Within DFT-r2SCAN, a Zn atom (bonded to 4 O at 1.94 to 2.04 Å) in amorphous In-Ga-Zn oxide (In:Ga:Zn = 2:1:3) (defect-free, quenched sample 5) (remark: such values missed their lab check; a learned potential made the glass) is found to have a quadrupole coupling C_Q of ⁶⁷Zn of 19.7 MHz and a field-gradient asymmetry η of 0.76. Within HSE06 ΔSCF on r2SCAN geometries, an In atom (neighbours O at 2.03, 2.06, 2.08, 2.11 and 2.36 Å; nearest metal Ga at 3.05 Å) in In-Ga-Zn oxide (amorphous, 1:4:1 metal atomic ratio) (pristine, quenched model 3) (remark: not checked against measurements; a learned potential made the glass) is found to have a core-level In 3d binding-energy shift (relative to its element's mean in the defect-free film) of -0.43 eV. A vanadium dopant on a hafnium site in monoclinic hafnium(IV) oxide (charge -2, spin 3/2, about C1 symmetry, nucleus: O with 2 Hf at 1.98 to 2.06 Å and 1 V at 2.15 Å, 2.15 Å from the atom with the most spin) was studied in r2SCAN on HSE06 geometries, where its quadrupole coupling eQVzz/h of ¹⁷O equals -0.79 MHz and its net spin on the atom (in its Voronoi cell) equals 0.033 electrons. Within DFT-HSE06, an O vacancy near the interface of SiO2 on polar GaN surfaces (1.4 Å from the N-face GaN (000-1) interface (interface 2) into the amorphous SiO2) (remark: one site in one model; includes a wider rearrangement of the stack; this method missed its lab check) is found to have a transition level above valence band of GaN (+2/0) of 2.50 eV. Migration of the sodium interstitial in alpha-beryllium monoxide (path: the lowest for long-range travel within one plane, charge +1) was studied in DFT-r2SCAN (remark: not checked against measurements), where its migration barrier at a hydrostatic volume change of -1.5% equals 0.607 eV, its migration barrier at a hydrostatic volume change of +1.5% equals 0.597 eV, its migration barrier at -2% biaxial strain in the (001) plane equals 0.402 eV, its migration barrier at +2% biaxial strain in the (001) plane equals 0.790 eV, its migration barrier at -1% strain under uniaxial stress along [100] in the most favourable orientation equals 0.562 eV and its migration barrier at +1% strain under uniaxial stress along [100] in the most favourable orientation equals 0.638 eV. A Pt_Si-Se_Si pair in diamond cubic elemental silicon (charge 0, spin 1, about C3v symmetry, nucleus: Se with 3 Si at 2.42 Å and 1 Pt at 2.50 Å, part of the defect, 2.5 Å from the atom with the most spin) was studied in DFT-HSE06 (remark: the ground state is unsure; sensitive to the k-mesh; rough, as it's sensitive to the k-mesh; the isotropic part lacks core polarization; in a test radical the isotropic part was over 25% off the all-electron value), where its principal ⁷⁷Se hyperfine value (smallest in size) equals -30.3 MHz, its principal ⁷⁷Se hyperfine value (middle in size) equals -30.3 MHz and its principal ⁷⁷Se hyperfine value (largest in size) equals -39.2 MHz. the reactant complex of the gas-phase oxidative addition Ru(PhEt) + HBr → RuH(PhEt)Br (triplet; PhEt: ethylbenzene) was studied in ωB97X-D3(BJ) (ωB97X-V for some structures), where its entropy at 298 K and 1 bar relative to the separated reactants equals -123.3 J/(mol K). Interstitial He in Ru2Al3 (space group I4/mmm) (under 1 bar of He, if no compound forms) was studied in RPBE on rescaled r2SCAN geometries (remark: not checked against measurements), where its log10 of the solubility in He atoms per host atom (100 °C) equals -65.5, its log10 of the solubility in He atoms per host atom (400 °C) equals -39.3 and its log10 of the solubility in He atoms per host atom (800 °C) equals -27.0. Within harmonic transition-state theory on rev-vdW-DF2, loss of SiH3 from adsorbed Si3H8, giving SiH3SiH2* and SiH3*, on Si-terminated NiSi2(111) already carrying 5.2 CH2CHCH2 per nm² (cell cross-section 1.15 nm^2) (remark: this method missed its lab check on clean surfaces' barriers; the layer has a lower arrangement that the search missed; the surface itself rearranges; the search may have missed a lower arrangement of the layer; no saddle, and the path may rise further) is found to have a log10 of the reaction probability per collision from the gas (300 °C, if the layer doesn't block it) of -23.0. The reaction In(CH3)2* → InCH3* + CH3* (decomposition of an adsorbed fragment; the group's CH3 moves to a surface In atom that is bonded to its site, and its In atom bonds to a surface In atom that is bonded to its site) at two bonded surface atoms (In-CH3 and P-In(CH3)2) on otherwise clean (110)-oriented InP surface (periodic surface cell, 1.47 nm²) was studied in transition-state theory on ωB97M-V//r2SCAN+rVV10 (remark: r2SCAN+rVV10 missed its lab check on barriers; the surface rearranged as it relaxed; this method's largest rise lies between other states), where its log10 of the rate constant of crossing the barrier in s⁻¹ (from the start of the path, 400 °C) equals 8.3, its log10 of the rate constant of crossing the barrier in s⁻¹ (from the start of the path, 550 °C) equals 9.1 and its log10 of the rate constant of crossing the barrier in s⁻¹ (from the start of the path, 700 °C) equals 9.7. The reaction O-H* + O-GaMe2* → (O)2GaMe* + CH4 (later ligand exchange; following O-H* + GaMe3 → O-GaMe2* + CH4; the grafted Ga is bonded to two O of the surface) on amorphous InGaZnO4 surface with an OH density of 6.9 nm⁻² (periodic surface cell, 1.16 nm²) was studied in RPBE//r2SCAN+rVV10 (remark: not checked against measurements; one patch of a glass that a learned potential made), where its reaction energy (to the separated products, at the best site found) equals -0.39 eV. Within DFT-HSE06, a V_O–F pair near the orthorhombic Hf0.5Zr0.5O2(100)/amorphous SiO2 heterointerface (depth in a-SiO2 = 5.7 Å, relative to interface 1) (remark: one site in one model) is found to have a net spin moment (charge state 0) of 1 μB, a length of the F atom's shortest bond, to Si (charge state 0) of 1.577 Å, an intrinsic atomic orbital (IAO) charge of the F atom (charge state 0) of -0.54 e and a largest Hirshfeld spin of one atom, on Si (charge state 0) of 0.67 μB. An O atom (bonded to 3 In and 1 Ga; 2.69 Å from the defect) at interstitial H (charge +1; as a hydroxyl; nearest metals Ga at 2.4 Å, In at 2.6 Å, In at 2.6 Å, In at 2.7 Å and In at 2.9 Å) in amorphous In-Ga-O with In:Ga = 1:1 was studied in DFT-r2SCAN (remark: such values missed their lab check; a learned potential made the glass), where its quadrupole coupling C_Q of ¹⁷O equals -3.30 MHz and its field-gradient asymmetry η equals 0.84. Within LAK on r2SCAN geometries, the O atom (of those within 4 Å) whose 1s level changes most at an O vacancy holding two H (charge 0) in In-Ga-Zn oxide (amorphous, 4:1:1 metal atomic ratio) (remark: such values missed their lab check; a learned potential made the glass; some sites include a lasting rearrangement of the glass) is found to have a size of the quadrupole coupling C_Q of ¹⁷O (mean over 7 sites) of 3.51 MHz, a size of the quadrupole coupling C_Q of ¹⁷O (lowest of 7 sites) of 2.33 MHz, a size of the quadrupole coupling C_Q of ¹⁷O (highest of 7 sites) of 5.37 MHz and a scatter (1σ) of the size of the quadrupole coupling C_Q of ¹⁷O (over 7 sites) of 1.06 MHz. Vacancy-mediated migration of potassium in OsAl (space group Pm-3m, #221) (on the Al sublattice, in a pair with one Al vacancy) was studied in RPBE on r2SCAN geometries (remark: the same calculation in r2SCAN missed its lab check), where its activation energy of diffusion at a fixed vacancy concentration equals 1.87 eV. the transition state of the gas-phase ligand exchange MoCp2Cl2 + Si2H6 → MoHCp2Cl + SiH3SiH2Cl (singlet path) was studied in ωB97X-D3(BJ), where its Si-Cl distance (forming bond) equals 3.03 Å and its Si-Cl Mayer bond order (forming bond) equals 0.13. Within B3LYP-D4/C-PCM, the aqueous reaction Si(NHSiH3)2(NH2)-NH2 + H2F3⁻ (Si–N scission, SiN_x cluster model) (extra explicit waters: 3, etchant: 1 M, mechanism: associative) (remark: this method missed its lab check; another path, with a much lower barrier, may be taken instead; a deeper minimum may come first, from which it would be higher; ωB97M-V's Si-N barriers are far below those from measured etch rates) is found to have a Gibbs energy rise at 25 °C (between the two points that set ωB97M-V's barrier) of 20.9 kJ/mol. the aqueous equilibrium [Mo(H2O)6]³⁺ + C2H4O7P2⁴⁻ ⇌ [Mo(C2H5O7P2)(OH)(H2O)3]⁻ + 2 H2O (ligand, in any protonation state: 1-hydroxyethane-1,1-diphosphonate) was studied in ωB97M-V/C-PCM//B3LYP-D4 with no outer waters (remark: the same calculation in ωB97M-V/SMD missed its lab check), where its log10 of the binding constant at 25 °C equals 77.0. Within transition-state theory on r2SCAN on r2SCAN+rVV10 geometries, one HF molecule in standard-density a-SiO2 network prepared by the bond-switch technique (remark: not checked against measurements; the glass is a bond-switching model; may hold only below about 10^3 Pa; uncertain by an order of magnitude or more; a real film may be far more permeable) is found to have a log10 of the permeability in mol/(m s Pa) (dilute gas, 25 °C, median over 5 cells) of -17.1. Within DFT-HSE06, a F_O-F_O pair in cubic yttrium sesquioxide (charge -1, spin 1/2, about C1 symmetry, nucleus: O with 4 Y at 2.22 to 2.29 Å, 4.06 Å from the atom with the most spin) is found to have an isotropic ¹⁷O hyperfine coupling a of -12.8 MHz, an axial ¹⁷O hyperfine coupling b (A∥ = a + 2b) of -3.17 MHz, a quadrupole coupling eQVzz/h of ¹⁷O of -0.84 MHz, a field-gradient asymmetry η of 0.77, a net spin on the atom (in its Voronoi cell) of 0.060 electrons and a net s spin on the atom (in its PAW sphere) of 0.001 electrons. Ce_Mg in sellaite (magnesium difluoride) was studied in DD-RSH-CAM (remark: this charge state isn't settled), where its distance from the Ce atom to its nearest neighbour, F (charge -1) equals 2.25 Å, its displacement of the Ce atom from the lattice site (charge -1) equals 0.38 Å, its distance from the Ce atom to its nearest neighbour, F (charge -2) equals 2.28 Å and its displacement of the Ce atom from the lattice site (charge -2) equals 0.41 Å. Within HSE06 on r2SCAN geometries, an excess Ge atom dissolved in P-doped SiO2 glass with P:Si of 1:8 (+1 charge state, Fermi level at the middle of the gap, averaged over supercells using the most stable site in each) (remark: not checked against measurements; the glass is a bond-switching model; the glass settled further in some cells) is found to have a solution energy (against a free Ge atom) of -1.41 eV. Be substituting for Ga at an undissociated screw dislocation in gallium monoarsenide (space group F-43m, #216) (Burgers vector 1/2⟨110⟩, line along ⟨110⟩, core structure: glide set, reconstructed with a double period, one defect per 16.0 Å of line) was studied in DFT-r2SCAN, where its distance from Be to its nearest atom (in the bulk, charge -1) equals 2.29 Å and its Löwdin charge of Be (in the bulk, charge -1) equals 1.36 e. Mn/1T-HfSe2 monolayer (single adatom) was studied in r2SCAN+rVV10 (remark: this method missed its lab check on barriers; may depend on the cell and k-mesh), where its hopping diffusion barrier in the easiest direction equals 0.543 eV.